## La₂YMn₄Sn₄ (Immm), pressure: 4 GPa
GGA-PBEsol results
remark: not the ground state
density of states within about 0.4 eV of the Fermi level: 1.000 states/eV per atom
spin polarisation near the Fermi level: -29.16 %
largest spin moment on one atom: 2.981 μB